First-principles data

Formula & Symmetry & System & Functional & Remark & Highest phonon wavenumber at q = 0 (without LO–TO splitting) [cm⁻¹] \\
\hline
Al1 B1 Ga3 P5 & Imm2 & - & GFN1-xTB (tight binding) & without LO-TO splitting & 576 \\
Mo1 N3 Ta2 & R32 & +1% uniaxial strain along [0001] & GGA-PBEsol & without LO-TO splitting & 571 \\
CuBC4N4 & P-43m & - & r2SCAN+D3(BJ) & without LO-TO splitting & 2321 \\
As2 Cd2 Cs1 Rb1 & P4mm & - & PET-MAD-S 1.6 (machine-learned potential) & without LO-TO splitting & 166 \\
B1 Pt1 Rh2 Y1 & P4/mmm & - & r²SCAN & without LO-TO splitting & 578 \\
S3 Y2 & P-3m1 & - & r²SCAN & without LO-TO splitting & 309 \\
Ba2 Cd1 Mg1 Se6 Zn2 & C2/m & +1.6% biaxial strain in the (010) plane & r²SCAN & without LO-TO splitting & 235 \\
Ba1 O5 Sr4 & I4/mmm & - & MACE-MPA-0 (machine-learned potential) & without LO-TO splitting & 417 \\